LDA+U run on 2H-BaNiO3 [P63/mmc] finished: elastic constant C44 = 8.40 GPa, VRH Poisson's ratio = 0.360
SevenNet-0 (machine-learned potential) run on Ni2CuIn [I4/mmm] finished: elastic constant C44 = 56.77 GPa, VRH Poisson's ratio = 0.396, longitudinal acoustic velocity (polycrystalline average) = 4.656 km s⁻¹, polycrystalline transverse sound velocity = 1.932 km s⁻¹, elastic-constant Debye temperature T_D = 275.1 K
EAM (force field) run on tetragonal AgTa8 [I4/mmm] finished: elastic constant C44 = 81.44 GPa, VRH Poisson's ratio = 0.335, longitudinal acoustic velocity (polycrystalline average) = 4.018 km s⁻¹, polycrystalline transverse sound velocity = 2.000 km s⁻¹, elastic-constant Debye temperature T_D = 254.4 K
MACE-MPA-0 (machine-learned potential) run on tetragonal AlIn2Sc5 [I4/mmm] (remark: doubtful: it relaxed to a cell whose proportions differ from the given one's by over 8%) finished: elastic constant C44 = 55.25 GPa, VRH Poisson's ratio = 0.253, longitudinal acoustic velocity (polycrystalline average) = 4.978 km s⁻¹, polycrystalline transverse sound velocity = 2.863 km s⁻¹, elastic-constant Debye temperature T_D = 335.5 K
GGA-PBEsol run on Ag2ZnSnS4 [I-42m] finished: elastic constant C44 = 26.25 GPa, VRH Poisson's ratio = 0.370, longitudinal acoustic velocity (polycrystalline average) = 4.305 km s⁻¹, polycrystalline transverse sound velocity = 1.958 km s⁻¹, elastic-constant Debye temperature T_D = 233.7 K
MACE-MPA-0 (machine-learned potential) run on BeZn2STe2 [P63mc] finished: elastic constant C44 = 16.24 GPa, VRH Poisson's ratio = 0.315, longitudinal acoustic velocity (polycrystalline average) = 3.937 km s⁻¹, polycrystalline transverse sound velocity = 2.047 km s⁻¹, elastic-constant Debye temperature T_D = 236.1 K
PET-MAD-S 1.6 (machine-learned potential) run on tetragonal HgCd2SSe2 [I-4m2] finished: elastic constant C44 = 22.50 GPa, VRH Poisson's ratio = 0.369, longitudinal acoustic velocity (polycrystalline average) = 3.421 km s⁻¹, polycrystalline transverse sound velocity = 1.558 km s⁻¹, elastic-constant Debye temperature T_D = 172.3 K
PET-MAD-S 1.6 (machine-learned potential) run on tetragonal Al4PtIr3 [P4/mmm] finished: elastic constant C44 = 116.2 GPa, VRH Poisson's ratio = 0.333, longitudinal acoustic velocity (polycrystalline average) = 4.647 km s⁻¹, polycrystalline transverse sound velocity = 2.324 km s⁻¹, elastic-constant Debye temperature T_D = 323.9 K
PET-MAD-S 1.6 (machine-learned potential) run on tetragonal W2V2TaSi10 [I4/mmm] finished: elastic constant C44 = 209.0 GPa, VRH Poisson's ratio = 0.158
SevenNet-0 (machine-learned potential) run on tetragonal CuPd2Fe [P4/mmm] (remark: doubtful: it relaxed to a cell whose proportions differ from the given one's by over 8%) finished: elastic constant C44 = 63.91 GPa, VRH Poisson's ratio = 0.398, longitudinal acoustic velocity (polycrystalline average) = 4.234 km s⁻¹, polycrystalline transverse sound velocity = 1.745 km s⁻¹, elastic-constant Debye temperature T_D = 244.5 K
PET-OMat-S (machine-learned potential) run on Co12CuPd3 [P-6m2] finished: elastic constant C44 = 63.91 GPa, maximum phonon frequency at Γ (simulation cell) = 320.0 1/cm, formation energy referenced to the P-6m2 phases of Co3Cu and Co3Pd = -6.828 meV per atom, VRH Poisson's ratio = 0.305, longitudinal acoustic velocity (polycrystalline average) = 5.422 km s⁻¹, polycrystalline transverse sound velocity = 2.871 km s⁻¹
Stillinger-Weber (force field) run on trigonal HgCd2Se2Te [P3m1] finished: elastic constant C44 = 21.08 GPa, VRH Poisson's ratio = 0.296, longitudinal acoustic velocity (polycrystalline average) = 3.436 km s⁻¹, polycrystalline transverse sound velocity = 1.850 km s⁻¹, elastic-constant Debye temperature T_D = 198.8 K
Stillinger-Weber (force field) run on rhombohedral ordered Hg0.2Zn0.8Se0.2Te0.8 [R3m] finished: elastic constant C44 = 20.19 GPa, VRH Poisson's ratio = 0.333, longitudinal acoustic velocity (polycrystalline average) = 3.598 km s⁻¹, polycrystalline transverse sound velocity = 1.801 km s⁻¹, elastic-constant Debye temperature T_D = 197.8 K
SevenNet-0 (machine-learned potential) run on rhombohedral InScSe2 [R-3m] finished: elastic constant C44 = 16.68 GPa, VRH Poisson's ratio = 0.298, longitudinal acoustic velocity (polycrystalline average) = 3.510 km s⁻¹, polycrystalline transverse sound velocity = 1.881 km s⁻¹, elastic-constant Debye temperature T_D = 210.7 K
PET-MAD-S 1.6 (machine-learned potential) run on tetragonal ordered Hf0.25Zr0.25Ti0.5N [P4mm] finished: elastic constant C44 = 103.1 GPa, VRH Poisson's ratio = 0.248, longitudinal acoustic velocity (polycrystalline average) = 7.122 km s⁻¹, polycrystalline transverse sound velocity = 4.121 km s⁻¹, elastic-constant Debye temperature T_D = 614.8 K
PET-OMAD-S (machine-learned potential) run on hexagonal ZnCaPH [P63mc] finished: elastic constant C44 = 49.14 GPa, VRH Poisson's ratio = 0.176, longitudinal acoustic velocity (polycrystalline average) = 6.088 km s⁻¹, polycrystalline transverse sound velocity = 3.819 km s⁻¹, elastic-constant Debye temperature T_D = 495.2 K
MACE-MPA-0 (machine-learned potential) run on tetragonal Co4Rh [I4/mmm] finished: elastic constant C44 = 145.1 GPa, VRH Poisson's ratio = 0.289, longitudinal acoustic velocity (polycrystalline average) = 6.035 km s⁻¹, polycrystalline transverse sound velocity = 3.288 km s⁻¹, elastic-constant Debye temperature T_D = 480.6 K
SevenNet-l3i5 (machine-learned potential) run on trigonal AlSiO3 [P-31m] finished: elastic constant C44 = 42.55 GPa, maximum phonon frequency at Γ (simulation cell) = 769.0 1/cm, VRH Poisson's ratio = 0.254, longitudinal acoustic velocity (polycrystalline average) = 8.405 km s⁻¹, polycrystalline transverse sound velocity = 4.827 km s⁻¹, elastic-constant Debye temperature T_D = 711.4 K
PET-OMat-S (machine-learned potential) run on tetragonal ordered FeGe0.5Si0.5 [P4/mmm] finished: elastic constant C44 = 68.18 GPa, VRH Poisson's ratio = 0.318, longitudinal acoustic velocity (polycrystalline average) = 6.390 km s⁻¹, polycrystalline transverse sound velocity = 3.303 km s⁻¹, elastic-constant Debye temperature T_D = 491.3 K
MACE-MPA-0 (machine-learned potential) run on trigonal TiSi3C4 [P3m1] finished: elastic constant C44 = 57.58 GPa, VRH Poisson's ratio = 0.295
PET-MAD-S 1.6 (machine-learned potential) run on trigonal Ag3Rh2Mg4 [P-3m1] finished: elastic constant C44 = 32.79 GPa, VRH Poisson's ratio = 0.335, longitudinal acoustic velocity (polycrystalline average) = 4.431 km s⁻¹, polycrystalline transverse sound velocity = 2.208 km s⁻¹, elastic-constant Debye temperature T_D = 291.6 K
PET-MAD-S 1.6 (machine-learned potential) run on TaNb4Se4 [I4/m] finished: elastic constant C44 = 73.03 GPa, maximum phonon frequency at Γ (simulation cell) = 252.6 1/cm, formation energy referenced to the I4/m phases of Nb5Se4 and Ta5Se4 = -19.03 meV per atom, VRH Poisson's ratio = 0.275, longitudinal acoustic velocity (polycrystalline average) = 4.638 km s⁻¹, polycrystalline transverse sound velocity = 2.585 km s⁻¹
MACE-MPA-0+D3(BJ) (machine-learned potential) run on Mg2SeCl2 [P-3m1] finished: elastic constant C44 = 17.43 GPa, VRH Poisson's ratio = 0.181, longitudinal acoustic velocity (polycrystalline average) = 4.442 km s⁻¹, polycrystalline transverse sound velocity = 2.773 km s⁻¹, elastic-constant Debye temperature T_D = 328.5 K
MACE-MPA-0 (machine-learned potential) run on tetragonal Pd7LaAs2 [I4/mmm] finished: elastic constant C44 = 29.16 GPa, VRH Poisson's ratio = 0.376, longitudinal acoustic velocity (polycrystalline average) = 3.999 km s⁻¹, polycrystalline transverse sound velocity = 1.784 km s⁻¹, elastic-constant Debye temperature T_D = 228.7 K